Simulation summary

TASK gives In2AlGa2P3S3 (space group Pmm2) a direction-averaged hole mass m_h (harmonic mean) of 1.213 m_0.
LDA gives a (100) film of Ca3Mg2Al7 (about 14 Å thick (on the ordered crystal's own axes)) (remark: doubtful: a label or description may not fit the structure that was computed) an E_vac − E_F of 3.5 eV.